Simulation summary

At the GGA-PBEsol level, an atomically thin sheet of ordered MgI₀.₇₅Br₁.₂₅ (remark: doubtful: the cell and its end members may not have kept one structure) shows a ΔE_mix vs. isostructural 2D MgI₂ and 2D MgBr₂ of 9.620 meV atom⁻¹.